When the (112̄0) facet of Sc₃Zr (P6̄m2) (t_film = 4.9 Å) is calculated with HISS, the theoretical band gap is 0.00 eV.
When MAX-phase niobium gallium carbide is calculated with r²SCAN, the theoretical band gap is 0.00 eV.